DFT results

When hafnium tin telluride (HfSnTe4) (#164) (P = 2 GPa) is calculated with r²SCAN+D3(BJ), the (V − V0)/V0 is -6.628 %.
When wurtzite LiBr (#186) (P = 4.5 GPa) is calculated with DFT-PBEsol, the (V − V0)/V0 is -14.29 %.
When Cd2ZnS2Se (#156) (P = 6 GPa) is calculated with DFT-PBEsol, the (V − V0)/V0 is -7.852 %.
We ran DFT-PBEsol on Rh5Fe (P4/mmm) (at 5 GPa) (remark: not the ground state) and found that its (V − V0)/V0 is -1.804 %.
We ran DFT-r2SCAN on NbIrGa5 (P4/mmm) (at 5 GPa) and found that its (V − V0)/V0 is -3.310 %.
We ran DFT-r2SCAN on SrMoPO2 (#123) (P = 8 GPa) and found that its (V − V0)/V0 is -4.811 %.
When SnSb2Te4 (R-3m) (at 1.5 GPa) is calculated with r²SCAN+rVV10, the (V − V0)/V0 is -3.848 %.
We ran DFT-r2SCAN on Al6C3N2 (R-3m) (at 12 GPa) and found that its (V − V0)/V0 is -5.826 %.
We ran r²SCAN+D3(BJ) on C8H6BrN3O2 (#2) (P = 1 GPa) and found that its (V − V0)/V0 is -6.115 %.
When Ca3Ni8In (R3m) (at 20 GPa) is calculated with DFT-r2SCAN, the (V − V0)/V0 is -12.28 %.
When Mg4Zn3O7 (R-3m) (at 8 GPa) is calculated with DFT-r2SCAN, the (V − V0)/V0 is -4.009 %.
We ran DFT-r2SCAN on W3MoCu2Co10 (P4/mmm) (at 7.5 GPa) and found that its (V − V0)/V0 is -2.651 %.